First-principles data

crystal  theory  total net Bader charge summed over the adsorbate atoms [e]  work function change upon adsorption at one adsorbate per 1.16 nm² [eV]  highest harmonic wavenumber of the adsorbate [cm-1]
CH2CHCC on the (100) surface of rhodium  rev-vdW-DF2  -0.55  -0.37  3030